First-principles data

With r²SCAN+SOC, we obtain for orthorhombic HfN6Ta3Zr2 (Pmm2) (+0.5% (010) biaxial strain) a DOS within ~0.4 eV of EF of 0.351 states/eV per atom.
Calculations on orthorhombic HfNb2O8V (Cmmm) with optB86b-vdW (remark: doubtful: the average over energy may be far from the value at the Fermi level itself, and can even change the other way) yield a DOS within ~0.4 eV of EF of 0.410 states/eV per atom.